[SCAN] 2H-copper aluminum dioxide (P6₃/mmc), biaxially strained by +2% in the (0001) plane: computed E_gap = 2.3 eV